Ba2InGa4Sn3 in P-4m2 / r2SCAN / unscreened intraband plasma energy: 4.71 eV / minimum unscreened plasma energy over polarizations: 1.23 eV / lowest plasmon excitation energy: 11.47 eV / αs (opaque sample): 37 % / daylight transmittance of a 10 nm film: 15 % / hyperbolic spectral bandwidth Δ(ħω): 0.24 eV
intermetallic NiIr in C2/m, #12 / r2SCAN / unscreened intraband plasma energy: 5.69 eV / minimum unscreened plasma energy over polarizations: 3.93 eV / −Re(ε)/Im(ε) at a wavelength of 633 nm: 0.76 / αs (opaque sample): 23 % / daylight transmittance of a 10 nm film: 12 % / hyperbolic spectral bandwidth Δ(ħω): 0.00 eV